compound	symmetry	system	theory	remark	result
LiSrIrF6	#149	-	r2SCAN	-	NN Ir–F separation 2.01 Å; NN Li–F separation 2.04 Å; NN Sr–F separation 2.42 Å
BaNbS3	#194	-	r2SCAN	-	barium 5d density of states at the Fermi energy per eV per barium atom 0.12; niobium 4d density of states at the Fermi energy per eV per niobium atom 0.79; sulfur 3p density of states at the Fermi energy per eV per sulfur atom 0.12
niobium(III) bromide	#2	-	r2SCAN+rVV10	-	Bader volume averaged over Nb sites 14.2 Å³; Bader volume averaged over Br sites 31.6 Å³
Rb3NaTiO4	#14	-	r2SCAN	-	m_e* at 17° from the ab-plane normal 0.55 m_0; conduction-band effective mass along b 0.56 m_0; electron mass 17° off the a-axis 0.62 m_0
Ba2Ag15Ga2	#166	-	r2SCAN	-	Ga NQCC (absolute value) 45.3 MHz; Ga NQR frequency ν_NQR (highest line) 22.6 MHz
Ca2InSbO6	#14	-	r2SCAN	-	average net Bader charge per Ca atom 1.61 e; average net Bader charge per In atom 1.99 e; average net Bader charge per Sb atom 3.05 e; average net Bader charge per O atom -1.38 e
Ba4BiTe2Br	#139	-	HSE06	-	calculated min. direct gap 1.04 eV; bandgap calculated with spin–orbit coupling (SOC) 0.57 eV; calculated direct gap E_g,dir with spin-orbit coupling included 0.57 eV
YbZnIn	#194	-	r2SCAN	-	Bader volume averaged over Yb sites 17.7 Å³; Bader volume averaged over Zn sites 21.6 Å³; Bader volume averaged over In sites 28.7 Å³
Ti2W5	#166	-	r2SCAN	metallic, and in good metals electrons carry most of the heat	electronic thermal conductivity from the Wiedemann–Franz law at 300 K 57 W m-1 K-1; K/G 2.70; longitudinal speed of sound 4.94 km/s; S-wave velocity V_S 2.46 km/s; v_m 2.76 km/s; Debye temperature θ_D 327 K; theoretical minimum κ_L 0.87 W m-1 K-1
rock-salt thulium monoantimonide	-	antimony-121 Mössbauer spectra	r2SCAN+rVV10	-	Sb Mössbauer shift δ (w.r.t. InSb) 1.58 mm/s; e²qQ for Sb 0.00 mm/s
WPd12Ga3	#123	-	r2SCAN	-	plasma frequency 2.61 eV; RMS Fermi velocity 2.88 ×10⁵ m/s; ρλ 24.3 ×10⁻¹⁶ Ω m²; smallest principal plasma frequency 1.63 eV; Drude plasma energy (maximum over directions) 2.98 eV; product of bulk resistivity and mean free path (ρ_0λ) along the optimal axis 19.5 ×10⁻¹⁶ Ω m²
Sc2HfP3	#12	-	r2SCAN	-	plasma frequency 4.50 eV; RMS Fermi velocity 7.60 ×10⁵ m/s; ρλ 18.9 ×10⁻¹⁶ Ω m²; smallest principal plasma frequency 4.18 eV; Drude plasma energy (maximum over directions) 4.77 eV; product of bulk resistivity and mean free path (ρ_0λ) along the optimal axis 17.3 ×10⁻¹⁶ Ω m²